Relaxed structures from a DFT study of Cd on Si's site at the Lomer edge dislocation in Si (Fd-3m)

They can include metastable forms and reference structures, such as a clean host or a free molecule. Learned potentials proposed many of the starting structures, and made any amorphous part.

The defect in the dipole's cell (CdSi559, charge -1, net moment 1 μB), relaxed in r2SCAN:
560
Lattice="19.118 -19.3038 -1.9265 19.1181 19.3038 1.9234 0 0 15.3992" pbc="T T T"
Si 19.2 -17.248 -0.001
Si 21.217 -15.864 -0.002
Si 17.388 -15.843 -0.002
Si 15.891 -11.686 -0.003
Si 19.63 -11.738 -0.004
Si 23.473 -11.726 -0.004
Si 12.125 -11.562 -0.002
Si 25.452 -10.358 -0.006
Si 10.194 -10.296 0
Si 14.048 -10.297 -0.002
Si 17.78 -10.322 -0.003
Si 21.552 -10.341 -0.006
Si 8.277 -6.474 0.001
Si 12.117 -6.474 0
Si 15.828 -6.311 -0.001
Si 19.534 -6.19 -0.003
Si 23.409 -6.149 -0.003
Si 31.305 -6.061 0.02
Si 27.376 -5.998 -0.02
Si 10.196 -5.239 0
Si 6.495 -5.024 0
Si 13.899 -5.024 -0.001
Si 17.578 -4.814 -0.002
Si 21.397 -4.797 -0.006
Si 25.295 -4.698 -0.024
Si 33.36 -4.747 0.001
Si 29.388 -4.582 -0.013
Si 9.003 -1.244 0
Si 11.384 -1.245 0
Si 5.414 -0.764 0
Si 14.97 -0.763 -0.001
Si 1.545 -0.707 0.001
Si 18.836 -0.703 0
Si 22.702 -0.651 0.003
Si 35.911 -0.667 -0.002
Si 31.971 -0.552 -0.007
Si 26.555 -0.518 0.083
Si 18.85 -18.592 1.924
Si 17.58 -14.486 1.923
Si 21.397 -14.493 1.922
Si 19.531 -13.106 1.921
Si 23.397 -13.13 1.921
Si 15.821 -12.999 1.923
Si 10.196 -9.015 1.925
Si 14.05 -9.013 1.924
Si 17.783 -8.986 1.923
Si 21.553 -8.952 1.92
Si 25.457 -8.919 1.917
Si 29.315 -8.917 1.92
Si 8.265 -7.749 1.926
Si 12.127 -7.749 1.925
Si 15.893 -7.625 1.924
Si 19.627 -7.561 1.921
Si 23.47 -7.562 1.918
Si 27.382 -7.458 1.907
Si 10.194 -3.993 1.925
Si 6.584 -3.722 1.925
Si 13.805 -3.723 1.924
Si 17.387 -3.458 1.923
Si 21.212 -3.431 1.922
Si 25.165 -3.323 1.92
Si 33.469 -3.343 1.922
Si 29.312 -3.101 1.907
Si 8.506 -2.478 1.925
Si 11.883 -2.479 1.925
Si 4.989 -2.098 1.925
Si 15.399 -2.097 1.923
Si 19.194 -2.05 1.923
Si 23.051 -2.013 1.92
Si 35.573 -2.02 1.923
Si 31.571 -1.896 1.921
Si 7.939 1.898 1.924
Si 12.445 1.897 1.924
Si 3.94 2.024 1.925
Si 16.444 2.025 1.925
Si 20.3 2.062 1.925
Si 24.068 2.122 1.94
Si 34.521 2.097 1.921
Si 27.627 2.493 1.932
Si 30.989 2.46 1.914
Si 10.192 3.114 1.924
Si 6.045 3.346 1.923
Si 14.339 3.345 1.924
Si 18.285 3.44 1.925
Si 22.099 3.483 1.937
Si 25.694 3.72 1.929
Si 32.911 3.708 1.921
Si 29.318 3.998 1.932
Si 8.259 7.492 1.923
Si 12.131 7.488 1.924
Si 16.039 7.569 1.924
Si 19.878 7.565 1.924
Si 23.614 7.622 1.924
Si 27.381 7.742 1.923
Si 10.197 8.935 1.922
Si 14.063 8.933 1.925
Si 17.957 8.957 1.924
Si 21.726 8.984 1.924
Si 25.458 9.007 1.924
Si 23.686 12.992 1.924
Si 16.126 13.132 1.928
Si 19.985 13.107 1.925
Si 18.125 14.496 1.925
Si 21.936 14.487 1.924
Si 27.04 -1.853 1.955
Si 19.199 -17.248 3.848
Si 21.216 -15.864 3.847
Si 17.388 -15.843 3.847
Si 15.891 -11.687 3.85
Si 19.628 -11.74 3.847
Si 23.472 -11.726 3.845
Si 25.452 -10.358 3.843
Si 17.78 -10.323 3.848
Si 21.55 -10.344 3.845
Si 12.115 -6.474 3.85
Si 15.826 -6.312 3.849
Si 19.53 -6.195 3.847
Si 23.397 -6.163 3.844
Si 27.353 -6.023 3.841
Si 31.277 -6.034 3.844
Si 10.195 -5.239 3.85
Si 13.898 -5.024 3.849
Si 17.577 -4.816 3.847
Si 21.393 -4.805 3.845
Si 25.286 -4.731 3.838
Si 33.34 -4.74 3.847
Si 29.316 -4.56 3.836
Si 9.003 -1.244 3.849
Si 11.385 -1.245 3.85
Si 5.412 -0.764 3.85
Si 14.975 -0.764 3.848
Si 1.541 -0.708 3.85
Si 18.846 -0.707 3.848
Si 22.718 -0.664 3.847
Si 35.904 -0.666 3.847
Si 31.96 -0.545 3.846
Si 7.546 0.546 3.849
Si 12.84 0.546 3.849
Si 3.605 0.669 3.849
Si 16.781 0.67 3.848
Si 20.655 0.714 3.847
Si 34.095 0.765 3.847
Si 10.193 4.577 3.848
Si 6.171 4.746 3.848
Si 14.215 4.743 3.849
Si 18.108 4.81 3.85
Si 33.012 5.015 3.845
Si 8.232 6.042 3.848
Si 12.155 6.04 3.849
Si 16.109 6.168 3.85
Si 21.728 10.319 3.85
Si 25.46 10.292 3.849
Si 23.617 11.68 3.849
Si 22.121 15.844 3.849
Si 18.296 15.869 3.849
Si 20.312 17.251 3.849
Si 12.13 -11.556 3.854
Si 10.196 -10.295 3.852
Si 14.052 -10.293 3.852
Si 8.275 -6.474 3.85
Si 6.492 -5.024 3.85
Si 26.659 -0.546 3.875
Si 24.523 0.773 3.851
Si 28.113 1.247 3.853
Si 30.496 1.24 3.85
Si 21.915 4.832 3.857
Si 25.607 5.024 3.851
Si 29.32 5.243 3.855
Si 19.968 6.206 3.854
Si 23.68 6.313 3.852
Si 27.393 6.47 3.85
Si 31.238 6.476 3.852
Si 17.96 10.347 3.85
Si 14.071 10.357 3.858
Si 16.045 11.731 3.852
Si 19.885 11.74 3.85
Si 12.154 11.803 3.859
Si 18.85 -18.592 5.773
Si 17.578 -14.488 5.773
Si 21.397 -14.493 5.772
Si 19.529 -13.109 5.771
Si 23.398 -13.129 5.771
Si 15.82 -13 5.776
Si 10.195 -9.014 5.777
Si 14.051 -9.011 5.777
Si 17.781 -8.987 5.773
Si 21.551 -8.954 5.77
Si 25.452 -8.925 5.77
Si 29.312 -8.919 5.771
Si 8.264 -7.748 5.776
Si 12.126 -7.749 5.775
Si 15.893 -7.623 5.775
Si 19.625 -7.563 5.772
Si 23.467 -7.566 5.769
Si 27.377 -7.471 5.77
Si 10.194 -3.993 5.774
Si 6.584 -3.722 5.775
Si 13.805 -3.722 5.774
Si 17.388 -3.459 5.772
Si 21.215 -3.435 5.771
Si 25.166 -3.337 5.767
Si 33.464 -3.342 5.773
Si 29.315 -3.11 5.772
Si 8.505 -2.478 5.774
Si 11.883 -2.479 5.774
Si 4.987 -2.098 5.775
Si 15.401 -2.098 5.773
Si 19.197 -2.051 5.772
Si 23.055 -2.018 5.77
Si 35.57 -2.02 5.772
Si 27.062 -1.889 5.773
Si 31.569 -1.894 5.773
Si 7.939 1.897 5.773
Si 12.446 1.896 5.773
Si 3.939 2.024 5.774
Si 16.447 2.023 5.773
Si 20.306 2.056 5.772
Si 24.097 2.103 5.773
Si 34.52 2.098 5.772
Si 27.624 2.482 5.778
Si 30.998 2.472 5.776
Si 10.192 3.114 5.773
Si 6.044 3.346 5.773
Si 14.341 3.344 5.773
Si 18.289 3.437 5.772
Si 22.112 3.468 5.774
Si 25.699 3.722 5.776
Si 32.919 3.718 5.774
Si 29.314 3.994 5.777
Si 8.258 7.49 5.773
Si 12.129 7.488 5.773
Si 16.04 7.566 5.777
Si 19.873 7.572 5.775
Si 23.615 7.625 5.776
Si 27.382 7.744 5.776
Si 10.193 8.935 5.771
Si 14.064 8.928 5.779
Si 17.953 8.961 5.776
Si 21.725 8.985 5.775
Si 25.46 9.009 5.775
Si 23.683 12.993 5.774
Si 16.113 13.137 5.774
Si 19.978 13.109 5.774
Si 18.115 14.497 5.774
Si 21.93 14.487 5.774
Si 19.2 -17.248 7.698
Si 21.216 -15.864 7.697
Si 17.388 -15.843 7.698
Si 15.89 -11.687 7.701
Si 19.626 -11.742 7.696
Si 23.472 -11.727 7.697
Si 12.125 -11.562 7.704
Si 25.452 -10.359 7.698
Si 10.194 -10.296 7.701
Si 14.048 -10.297 7.701
Si 17.78 -10.323 7.699
Si 21.548 -10.347 7.694
Si 8.275 -6.473 7.701
Si 12.115 -6.473 7.7
Si 15.827 -6.31 7.699
Si 19.53 -6.195 7.696
Si 23.396 -6.165 7.693
Si 27.352 -6.024 7.698
Si 31.277 -6.035 7.699
Si 10.195 -5.238 7.7
Si 6.492 -5.023 7.7
Si 13.898 -5.024 7.699
Si 17.577 -4.815 7.698
Si 21.393 -4.805 7.696
Si 25.284 -4.734 7.693
Si 33.34 -4.74 7.698
Si 29.316 -4.561 7.705
Si 9.003 -1.244 7.699
Si 11.385 -1.245 7.699
Si 5.412 -0.764 7.699
Si 14.974 -0.764 7.697
Si 1.541 -0.708 7.699
Si 18.845 -0.707 7.697
Si 22.717 -0.664 7.694
Si 35.904 -0.666 7.697
Si 26.657 -0.547 7.671
Si 31.961 -0.546 7.7
Si 7.546 0.546 7.699
Si 12.839 0.546 7.698
Si 3.605 0.67 7.699
Si 16.781 0.67 7.697
Si 20.654 0.714 7.697
Si 24.522 0.772 7.695
Si 34.095 0.765 7.697
Si 28.113 1.244 7.702
Si 30.497 1.24 7.702
Si 10.192 4.576 7.698
Si 6.17 4.745 7.698
Si 14.215 4.742 7.698
Si 18.111 4.807 7.697
Si 21.916 4.831 7.691
Si 25.608 5.02 7.702
Si 33.011 5.013 7.704
Si 29.315 5.235 7.703
Si 8.231 6.041 7.697
Si 12.153 6.039 7.697
Si 16.112 6.162 7.698
Si 19.969 6.204 7.695
Si 23.681 6.31 7.699
Si 27.393 6.468 7.701
Si 31.234 6.47 7.701
Si 17.955 10.349 7.7
Si 21.725 10.32 7.7
Si 25.458 10.293 7.7
Si 14.059 10.37 7.698
Si 16.039 11.736 7.7
Si 19.881 11.742 7.699
Si 23.615 11.68 7.699
Si 12.133 11.826 7.698
Si 22.119 15.844 7.699
Si 18.293 15.868 7.699
Si 20.31 17.251 7.698
Si 18.853 -18.592 9.623
Si 17.578 -14.488 9.624
Si 21.396 -14.493 9.622
Si 19.529 -13.107 9.623
Si 23.396 -13.13 9.622
Si 15.818 -13.002 9.626
Si 10.195 -9.015 9.626
Si 14.05 -9.012 9.625
Si 17.783 -8.985 9.623
Si 21.551 -8.956 9.618
Si 25.456 -8.921 9.623
Si 29.316 -8.918 9.621
Si 8.264 -7.749 9.625
Si 12.126 -7.749 9.624
Si 15.893 -7.624 9.624
Si 19.627 -7.562 9.622
Si 23.467 -7.569 9.617
Si 27.382 -7.461 9.632
Si 10.194 -3.992 9.624
Si 6.584 -3.722 9.624
Si 13.804 -3.722 9.623
Si 17.386 -3.457 9.622
Si 21.211 -3.432 9.619
Si 25.16 -3.33 9.611
Si 33.469 -3.343 9.624
Si 29.314 -3.105 9.637
Si 8.505 -2.477 9.623
Si 11.882 -2.478 9.624
Si 4.988 -2.098 9.624
Si 15.398 -2.097 9.623
Si 19.193 -2.049 9.622
Si 23.049 -2.014 9.62
Si 35.573 -2.02 9.622
Si 27.039 -1.865 9.586
Si 31.572 -1.897 9.625
Si 7.939 1.898 9.623
Si 12.444 1.897 9.623
Si 3.939 2.024 9.624
Si 16.443 2.024 9.621
Si 20.299 2.061 9.619
Si 24.067 2.122 9.605
Si 34.521 2.096 9.624
Si 27.622 2.475 9.632
Si 30.988 2.456 9.64
Si 10.191 3.114 9.623
Si 6.044 3.346 9.623
Si 14.339 3.345 9.623
Si 18.285 3.439 9.622
Si 22.098 3.482 9.612
Si 25.696 3.715 9.626
Si 32.91 3.707 9.629
Si 29.312 3.988 9.628
Si 8.258 7.489 9.622
Si 12.13 7.487 9.622
Si 16.041 7.565 9.62
Si 19.879 7.564 9.623
Si 23.614 7.621 9.625
Si 27.381 7.742 9.626
Si 10.194 8.934 9.623
Si 14.065 8.927 9.617
Si 17.957 8.955 9.623
Si 21.726 8.983 9.623
Si 25.458 9.007 9.624
Si 23.682 12.993 9.624
Si 16.113 13.137 9.624
Si 19.978 13.109 9.624
Si 18.115 14.498 9.624
Si 21.93 14.487 9.624
Si 19.198 -17.248 11.548
Si 21.215 -15.865 11.547
Si 17.385 -15.845 11.548
Si 15.891 -11.686 11.549
Si 19.63 -11.738 11.548
Si 23.472 -11.726 11.546
Si 25.452 -10.358 11.547
Si 14.049 -10.297 11.549
Si 17.781 -10.322 11.548
Si 21.552 -10.341 11.547
Si 8.276 -6.474 11.55
Si 12.116 -6.473 11.549
Si 15.827 -6.31 11.548
Si 19.533 -6.191 11.545
Si 23.402 -6.159 11.535
Si 31.305 -6.063 11.523
Si 10.195 -5.239 11.549
Si 6.494 -5.024 11.549
Si 13.898 -5.024 11.548
Si 17.577 -4.814 11.547
Si 21.396 -4.798 11.547
Si 25.285 -4.715 11.548
Si 33.359 -4.748 11.545
Si 9.002 -1.244 11.548
Si 11.383 -1.245 11.549
Si 5.414 -0.764 11.549
Si 14.969 -0.763 11.547
Si 1.546 -0.707 11.549
Si 18.834 -0.704 11.546
Si 22.694 -0.652 11.537
Si 35.911 -0.667 11.547
Si 26.537 -0.528 11.451
Si 7.547 0.547 11.548
Si 12.837 0.547 11.548
Si 3.607 0.67 11.549
Si 16.774 0.672 11.547
Si 20.641 0.718 11.544
Si 24.492 0.793 11.513
Si 34.097 0.761 11.547
Si 28.074 1.208 11.549
Si 10.192 4.576 11.548
Si 6.17 4.745 11.548
Si 14.215 4.742 11.548
Si 18.109 4.809 11.548
Si 21.922 4.82 11.55
Si 8.232 6.042 11.548
Si 12.155 6.039 11.548
Si 16.11 6.167 11.548
Si 19.973 6.198 11.549
Si 23.68 6.307 11.549
Si 27.389 6.465 11.55
Si 17.961 10.345 11.547
Si 21.727 10.318 11.548
Si 25.459 10.291 11.549
Si 14.071 10.355 11.539
Si 16.046 11.729 11.545
Si 19.884 11.739 11.548
Si 23.617 11.679 11.548
Si 12.155 11.802 11.537
Si 22.12 15.844 11.548
Si 18.296 15.869 11.549
Si 20.312 17.252 11.548
Si 12.126 -11.561 11.55
Si 10.194 -10.296 11.55
Si 27.374 -6.001 11.558
Si 29.388 -4.585 11.556
Si 31.973 -0.555 11.555
Si 30.469 1.206 11.557
Si 25.605 5.016 11.552
Si 33.008 5.011 11.553
Si 29.308 5.227 11.556
Si 31.228 6.464 11.552
Si 18.853 -18.592 13.474
Si 17.578 -14.488 13.472
Si 21.396 -14.493 13.472
Si 19.529 -13.107 13.472
Si 23.397 -13.13 13.471
Si 15.818 -13.002 13.472
Si 10.195 -9.015 13.475
Si 14.051 -9.011 13.473
Si 17.785 -8.984 13.472
Si 21.559 -8.945 13.47
Si 25.457 -8.919 13.47
Si 29.319 -8.917 13.47
Si 8.264 -7.749 13.475
Si 12.127 -7.749 13.474
Si 15.895 -7.623 13.473
Si 19.629 -7.559 13.471
Si 23.477 -7.552 13.469
Si 27.384 -7.465 13.47
Si 10.194 -3.994 13.474
Si 6.588 -3.723 13.474
Si 13.8 -3.723 13.474
Si 17.373 -3.458 13.472
Si 21.183 -3.425 13.47
Si 33.544 -3.354 13.473
Si 25.04 -3.324 13.45
Si 29.531 -3.161 13.469
Si 8.507 -2.478 13.474
Si 11.88 -2.478 13.474
Si 4.996 -2.098 13.474
Si 15.39 -2.096 13.473
Si 19.173 -2.047 13.472
Si 23.008 -2 13.468
Si 35.615 -2.027 13.472
Cd 27.283 -1.907 13.477
Si 31.671 -1.937 13.473
Si 7.939 1.898 13.473
Si 12.445 1.897 13.473
Si 3.939 2.024 13.474
Si 16.444 2.025 13.473
Si 20.301 2.059 13.473
Si 24.093 2.093 13.476
Si 34.517 2.095 13.472
Si 27.608 2.448 13.482
Si 30.978 2.45 13.476
Si 10.192 3.114 13.473
Si 6.044 3.346 13.473
Si 14.339 3.345 13.473
Si 18.286 3.439 13.473
Si 22.115 3.461 13.474
Si 25.696 3.711 13.475
Si 32.902 3.701 13.474
Si 29.294 3.971 13.476
Si 8.259 7.491 13.473
Si 12.131 7.487 13.473
Si 16.039 7.568 13.473
Si 19.878 7.565 13.473
Si 23.614 7.621 13.474
Si 27.38 7.741 13.474
Si 10.197 8.934 13.473
Si 14.063 8.932 13.472
Si 17.957 8.957 13.473
Si 21.726 8.983 13.473
Si 25.458 9.007 13.474
Si 23.686 12.992 13.473
Si 16.126 13.131 13.469
Si 19.985 13.107 13.472
Si 18.125 14.496 13.473
Si 21.935 14.487 13.473
Si 7.547 0.547 15.399
Si 12.837 0.547 15.398
Si 3.607 0.67 15.399
Si 16.776 0.672 15.399
Si 20.645 0.717 15.4
Si 24.501 0.793 15.436
Si 34.097 0.762 15.398
Si 28.076 1.225 15.425
Si 30.468 1.211 15.397
Si 10.193 4.577 15.398
Si 6.171 4.745 15.398
Si 14.216 4.743 15.398
Si 18.109 4.809 15.398
Si 21.922 4.82 15.398
Si 25.605 5.017 15.399
Si 33.008 5.011 15.395
Si 29.308 5.227 15.396
Si 8.232 6.042 15.398
Si 12.155 6.039 15.398
Si 16.11 6.167 15.399
Si 19.973 6.198 15.398
Si 23.68 6.308 15.399
Si 27.389 6.465 15.399
Si 31.228 6.464 15.396
Si 17.959 10.347 15.398
Si 21.727 10.319 15.398
Si 25.459 10.291 15.399
Si 14.064 10.367 15.398
Si 16.044 11.734 15.399
Si 19.884 11.741 15.398
Si 23.617 11.68 15.398
Si 12.146 11.821 15.398
Si 22.133 15.843 15.398
Si 18.327 15.864 15.399
Si 20.329 17.251 15.398
